Calculated properties

crystal  space group  system  experiment  method  remark  result
zinc-blende lead sulfide  -  -  PbS (phase not stated): band gap = 0.41 eV (bulk crystal)  GW (G0W0 from PBE)  -  theoretical band gap 1.14 eV
tetragonal HfZnAu₂S₄  I-42m  -  -  DFT-PBEsol  -  volume 21.7 Å³ per atom
WMo3S8  Cm  -1% uniaxial strain along [010]  -  GFN1-xTB (tight binding)  doubtful: it relaxed to a cell whose proportions differ from the given one's by over 8%  energy relative to the unstrained cell 0.840 meV/atom; uniaxial stress, positive in tension -1.582 GPa
trigonal PtTeSe  P3m1  -  -  optB88-vdW  -  density of states within about 0.2 eV of the Fermi level 0.318 states/eV per atom; mean Fermi velocity 4.668 10⁵ m/s
hexagonal NiPtCo₆  P-6m2  -  -  DFT-r2SCAN  -  net magnetic moment 1.50 μB per atom
Ta2TiVC4  P2/m  -  -  rev-vdW-DF2  -  density of states within about 0.2 eV of the Fermi level 0.404 states/eV per atom
trigonal SnLi₂N₂  P-3m1  -  -  PBE+D3  -  theoretical smallest direct gap 1.858 eV
orthorhombic WCoP  Pnma  -  -  DFT-PBE  -  volume 12.2 Å³ per atom